Simulation summary

Formula; System; Theory; Remark; Quadrupole coupling eQVzz/h of ⁶⁹Ga [MHz]; Net spin on the atom (in its Voronoi cell) [electrons]
α-gallium(III) nitride; Ti in an interstitial position (Ti_i), charge +2, spin 1, about C3v symmetry, nucleus: Ga with 4 N at 1.94 to 1.98 Å, 3.79 Å from the atom with the most spin, mean of 3 alike; r2SCAN on HSE06 geometries; -; 8.59; 0.004
monoclinic gallia; Ga vacancy (V_Ga), charge +2, spin 3/2, on the Ga site with 4 O at a mean 1.84 Å, about C1 symmetry, nucleus: Ga with 4 O at 1.83 to 1.87 Å, 6.17 Å from the atom with the most spin, mean of 2 alike; DD-PBE0 on HSE06 geometries; "a lower, rearranged state exists; the state is in doubt; the ground state is unsure"; -22.5; -0.005